Simulation summary

1. SrLaAsSe [R3m], strontium vacancy (V_Sr), in the growth environment that most promotes this defect: r2SCAN+rVV10 with HSE06 band edges defect formation energy at mid-gap 2.50 eV
2. chalcopyrite AgAlS₂ [I4̄2d], neutral silver vacancy (V_Ag), Ag-rich limit: r2SCAN energy of formation 1.33 eV
3. (001) Y₂NiRu surface [P4/mmm], top layer Y, then Ru: r2SCAN vacuum work function 3.13 eV
4. Sc2GeTe4 [C2/m], (40-1) surface, ending in half a plane of Ge over Te, from the bulk band edges: r2SCAN+rVV10 electron affinity 4.43 eV